First-principles data

Q: What does PBEsol give for a Sc₄ZrN₅(010) slab (space group No. 71) (6.7 Å thick)?
A: The density of states within about 0.2 eV of the Fermi energy is 0.172 states/eV per atom.

Task: estimate the PBEsol result for a (101̄0) thin film of TiNbNi₂Zn₂ (approximately 15 Å thick, with Pd on the outermost Ni sites).
Answer: density of states within about 0.2 eV of the Fermi energy 0.706 states/eV per atom